Computed values

Task: estimate the PET-MAD-S 1.6+D3(BJ) (machine-learned potential) result for orthorhombic AgRbH₂Br₄ [I222].
Answer: lowest optical phonon at the zone centre (negative if imaginary) 22.09 cm⁻¹

Task: estimate the GGA-PBEsol result for Hf2ZrN [Cmmm].
Answer: lowest optical phonon at the zone centre (negative if imaginary) 119.6 cm⁻¹

Task: estimate the MACE-MPA-0 (machine-learned potential) result for rhombohedral Al₂Cu₂Co₃ [R3m].
Answer: lowest optical phonon at the zone centre (negative if imaginary) 59.68 cm⁻¹

Task: estimate the GGA-PBEsol result for orthorhombic Au₅Pd₆Fe [Cmmm].
Answer: lowest optical phonon at the zone centre (negative if imaginary) 79.03 cm⁻¹

Q: What does SevenNet-0 (machine-learned potential) give for cubic InRhRuTi [F4̄3m]?
A: The lowest optical phonon at the zone centre (negative if imaginary) is 69.58 cm⁻¹.

Q: What does GGA-PBEsol give for tetragonal RhLaSb₂ [P4/nmm]?
A: The lowest optical phonon at the zone centre (negative if imaginary) is 62.82 cm⁻¹.

Q: What does SevenNet-0 (machine-learned potential) give for orthorhombic Zn₂PdBa [Cmcm] (remark: doubtful: it relaxed to a cell whose proportions differ from the given one's by over 8%)?
A: The lowest optical phonon at the zone centre (negative if imaginary) is 34.36 cm⁻¹.

Q: What does MACE-MPA-0 (machine-learned potential) give for rhombohedral Ni₂Co₄Fe [R3m]?
A: The lowest optical phonon at the zone centre (negative if imaginary) is 56.41 cm⁻¹.

Task: estimate the GGA-PBEsol result for hexagonal ordered Mg₂IrGe₀.₅Si₀.₅ [P6̄m2].
Answer: lowest optical phonon at the zone centre (negative if imaginary) 79.97 cm⁻¹

Q: What does SevenNet-0 (machine-learned potential) give for Ba2TaO4 [I4/mmm]?
A: The lowest optical phonon at the zone centre (negative if imaginary) is 76.23 cm⁻¹.

Q: What does GGA-PBEsol give for tetragonal Ni₂Ti₃ [P4/mmm]?
A: The lowest optical phonon at the zone centre (negative if imaginary) is 60.96 cm⁻¹.

Q: What does GGA-PBEsol give for Ta4GeSi [P4/mcc]?
A: The lowest optical phonon at the zone centre (negative if imaginary) is 99.56 cm⁻¹.

Q: What does GGA-PBEsol give for CaScCu2Ga2 [P-3m1]?
A: The lowest optical phonon at the zone centre (negative if imaginary) is 98.78 cm⁻¹.

Q: What does GGA-PBEsol give for orthorhombic GaHg₂CsSe₄ [I222]?
A: The lowest optical phonon at the zone centre (negative if imaginary) is 19.20 cm⁻¹.

Task: estimate the SevenNet-0 (machine-learned potential) result for rhombohedral InPd₂Sr [R3̄m].
Answer: lowest optical phonon at the zone centre (negative if imaginary) 64.98 cm⁻¹

Q: What does GGA-PBEsol give for orthorhombic CuAsSe₂ [Pna2₁]?
A: The lowest optical phonon at the zone centre (negative if imaginary) is 40.46 cm⁻¹.